Q: What does LAK on r2SCAN geometries give for an O atom (bonded to 1 Ga and 2 Zn at 1.80 to 1.91 Å) in amorphous Ga-Zn oxide (Ga:Zn = 1:1) (defect-free, quenched sample 8) (remark: such values missed their lab check; a learned potential made the glass)?
A: The C_Q(¹⁷O) is 4.59 MHz.

Task: estimate the PBEsol with a finer k-mesh on r2SCAN+rVV10 geometries result for a short-circuited NiSi$_{2}$(111)/Al$_{0.67}$Sc$_{0.33}$N(0001)/NiSi$_{2}$(111) capacitor with a wurtzite film and Si-terminated electrodes (8 cation planes thick, ordered alloy with zigzag chains of the rarer cation, fluorite-type NiSi2 strained to fit the film, abrupt single-domain model, polarized from bottom to top, with one N vacancy in the outermost layer at the top interface, one per 83 Å², neutral cell) (remark: not checked against measurements; includes a slide or shear of the stack).
Answer: uncorrected energy cost of creating a vacancy, taking N$_{2}$ at 0 K as the reference state 3.16 eV